First-principles data

We ran r2SCAN on Ra3Pd2Hg4 (P-62m) and found that its ρ_calc is 10.07 g/cm3, its E_coh is 2.10 eV per atom and its total density of states (TDOS) at E_F is 0.51 per eV per atom.
We ran r²SCAN+rVV10 on AgAuO3 (Cc) and found that its ρ_calc is 9.26 g/cm3, its energy above the convex hull of competing phases is 61 meV atom⁻¹ and its E_coh is 3.25 eV per atom.
We ran r²SCAN+D4 on NbS2I2 (No. 12) and found that its ρ_calc is 4.62 g/cm3.
We ran r2SCAN on Os2YLu3 (No. 123) and found that its ρ_calc is 12.06 g/cm3, its energy above the convex hull of competing phases is 114 meV atom⁻¹, its E_coh is 5.77 eV per atom and its total density of states (TDOS) at E_F is 0.61 per eV per atom.
We ran r2SCAN on MgGaSi (P4/nmm) and found that its ρ_calc is 3.60 g/cm3, its energy above the convex hull of competing phases is 237 meV atom⁻¹, its E_coh is 2.96 eV per atom and its total density of states (TDOS) at E_F is 0.35 per eV per atom.
When BiPbRh4 (No. 216) is calculated with r2SCAN, the ρ_calc is 12.86 g/cm3, the energy above the convex hull of competing phases is 294 meV atom⁻¹, the E_coh is 4.30 eV per atom and the total density of states (TDOS) at E_F is 0.81 per eV per atom.
When VTe4I (No. 2) is calculated with r²SCAN+D4, the ρ_calc is 5.96 g/cm3 and the energy above the convex hull of competing phases is 104 meV atom⁻¹.
We ran r²SCAN+rVV10 on PbBi2S4 (Imma) and found that its ρ_calc is 6.55 g/cm3, its energy above the convex hull of competing phases is 51 meV atom⁻¹ and its E_coh is 3.40 eV per atom. In the lab, PbBi2S4 (galenabismuthite, Pnma) shows a density of 7.04 g/cm³ (298 K, specific gravity).
When CdI2 (P-3m1) is calculated with r²SCAN+D4, the ρ_calc is 5.53 g/cm3 and the energy above the convex hull of competing phases is -80 meV atom⁻¹. As measured, CdI2 (hexagonal) has a density of 5.64 g/cm³ (298 K).
We ran r²SCAN+D4 on ArAs2 (No. 194) and found that its ρ_calc is 3.46 g/cm3 and its energy above the convex hull of competing phases is 24 meV atom⁻¹.
We ran r²SCAN+rVV10 on WNbO3Cl4 (No. 8) and found that its ρ_calc is 4.02 g/cm3, its energy above the convex hull of competing phases is 35 meV atom⁻¹, its E_coh is 5.15 eV per atom and its total density of states (TDOS) at E_F is 0.23 per eV per atom.
We ran r2SCAN on Tc2SrP2 (No. 139) and found that its ρ_calc is 6.13 g/cm3, its energy above the convex hull of competing phases is -48 meV atom⁻¹, its E_coh is 5.07 eV per atom and its total density of states (TDOS) at E_F is 0.66 per eV per atom.